## amorphous In-Ga-Zn oxide (In:Ga:Zn = 1:4:1), O atom (neighbours Ga at 1.87 Å (which has 5 O), Ga at 1.89 Å (5 O), In at 2.14 Å (6 O); 2.59 Å from the defect) at an O vacancy holding one H (charge -1; as H on metal; the missing O was bonded to 2 Ga; nearest metals Ga at 1.9 Å, Ga at 2.3 Å, Zn at 2.6 Å, Ga at 2.9 Å and Zn at 3.0 Å)
HSE06 ΔSCF on r2SCAN geometries results
remark: not checked against measurements; a learned potential made the glass; metals trap two of the electrons, and in HSE06 such forms are almost never as stable as charge +1; without the cell's charged background, about 0.2 eV higher per unit of positive charge
O 1s core-level binding energy shift relative to the O average in the defect-free film: -0.57 eV

## aqueous H₂F₃⁻ etch step that breaks the Si-O bond of Si(OH)₃-OB(OH)₃⁻ (borosilicate glass model cluster), 3 additional explicit water molecules, 1 M etchant, associative mechanism
ωB97M-V/C-PCM//B3LYP-D4 results
remark: this method missed its lab check; the change with temperature is unreliable; continuum solvation is poor at so high a charge
log10 of the pseudo-first-order Eyring rate constant per bond in s⁻¹ at 80 °C and 1 mol/L etchant: 4.9

## initially bare ZrN(100), after replacing 7.2 N per nm² by 3 F each, reaction N(surface) + 3/2 F2(g) → 3 F(surface) + 1/2 N2(g), A = 0.84 nm² per surface cell
r2SCAN+rVV10 results
remark: not checked against measurements; a rebuilt layer, which a real surface needn't reach
ΔEr averaged over coverage from 0 to this value: -11.56 eV

## 3C-SiC (F-43m) with Mn on 3.12% of the C sites (1.5×10²¹ cm⁻³), periodic array of neutral dopants, at the undoped r2SCAN lattice, site symmetry m, no spin-orbit coupling
HSE06 on r2SCAN geometries results
remark: not checked against measurements
calculated band gap of the pristine host: 2.223 eV

## InP (space group F-43m), In vacancy at the P core of the perfect 60° dislocation, Burgers vector 1/2⟨110⟩, line along ⟨110⟩, glide plane (111), core structure: glide set, with a 5/7 ring and a single period, one defect per 16.7 Å of line
r2SCAN results
remark: a neighbour fills the vacancy at the core or in the bulk
lowest-energy site to core center distance (q = +1): 2.1 Å
excess Voronoi volume of its most stable site in the clean dislocation core, for charge state +1: 0.7 %

## AlSb (space group F-43m), Pt on Al's site
HSE06 results
remark: spin-orbit coupling matters here, and is left out; less sure for a partly filled d or f shell; a charge may not be stable
E(2−/3−) - E_VBM: 1.71 eV
E_CBM - E(2−/3−): 0.05 eV

## an extra Ni atom in amorphous Al2SiO5, charge -1, mean over cells' lowest sites
r2SCAN results
remark: a learned potential made the glass
Bader charge of Ni: 0.15 e
total spin moment M_tot: 1 μB

## cubic titanium carbide (TiC) (space group Fm3̄m), vacancy-mediated migration of Ga, C-site species + V_C pair, chemical-potential range cut off by elemental precipitation or spontaneous vacancies, stability against other compounds not imposed
PBEsol on r2SCAN geometries results
remark: the same calculation in r2SCAN missed its lab check; diffusion in real samples may be far faster
activation energy of diffusion with equilibrium vacancies, Ti-rich: 2.59 eV
activation energy of diffusion with equilibrium vacancies, C-rich: 3.26 eV

## trimethylsilylated α-cristobalite SiO₂(101) with 2.4 OSiMe3 and 2.4 OH per nm², etch step (*O)Si(CH3)3 + HF(g) + NH3(g) → *OH + NH3(g) + SiF(CH3)3(g) (HF breaking the last Si-O back bond, with NH3 as the proton's relay), A = 1.63 nm² per surface cell
transition-state theory on HSE06-D3(BJ)//r2SCAN+rVV10 results
remark: r2SCAN+rVV10 missed its lab check on barriers
log10 of the rate constant (s⁻¹) from the adsorbed state at 25 °C: -9.9
log10 of the rate constant (s⁻¹) from the adsorbed state at 250 °C: -0.3
log10 of the rate constant (s⁻¹) from the adsorbed state at 600 °C: 4.8

## O vacancy near the GeO₂/Ge(001) interface (model 2), 1.5 Å into the Ge from interface 1, total charge 0, reaction: Ge-Ge + H2O → Ge-OH + H-Ge
HISS results
remark: one path at one site in one model; the products have a lower arrangement; not checked against measurements
energy of the final state with respect to the neutral site plus free H₂O: 1.19 eV

## the Si adatom on Si-terminated C49 ZrSi2(110), top atoms shifted to the lowest form found in the cut's own cell
RPBE results
remark: the same calculation in r2SCAN missed its lab check on pure metals' adatoms; its lowest form is Si vacancy plus 2 × Si adatom; may not be converged with the cell's size; a lower path may exist; this form of the face wouldn't be stable in equilibrium
diffusion barrier Em along [001]: 0.99 eV
transition-state energy relative to the unreconstructed defect for migration along [001]: 0.48 eV

## Ti occupying one Zr lattice site in an orthorhombic-phase Hf₀.₅Zr₀.₅O₂ stack with TiN(111) top and bottom electrodes and excess O at an areal density of 5.6 nm⁻², interface 2, 3.0 Å from the electrode's outer plane, site bound to 6 O, 6.3×10¹³ /cm²
LAK results
remark: one site in one model; the oxide holds a little charge at the Fermi level; only its sign was checked against measurements
Δφbn (positive if EWF rises): 0.11 eV